Computed values

Within DFT-r2SCAN, Y at the Cu Σ11 (113) symmetric tilt GB with [1-10] tilt axis (fcc) (one solute atom per 0.85 nm²) (remark: this method missed its lab check) is found to have an impurity segregation energy from substitutional solution in bulk copper, energetically most favourable site (negative if bound) of -0.63 eV.